Computed values

Within DD-PBE0 on HSE06 geometries, Ir on Hf's site in monoclinic HfO2 (P21/c) (charge -2, spin 1/2, about C1 symmetry, nucleus: O with 1 Ir at 1.99 Å and 3 Hf at 2.11 to 2.25 Å, 1.99 Å from the atom with the most spin) (remark: this charge is never the stable one) is found to have an isotropic ¹⁷O hyperfine coupling a of -6.71 MHz, an axial ¹⁷O hyperfine coupling b (A∥ = a + 2b) of -9.63 MHz, a quadrupole coupling eQVzz/h of ¹⁷O of -2.49 MHz and a net spin on the atom (in its Voronoi cell) of 0.063 electrons.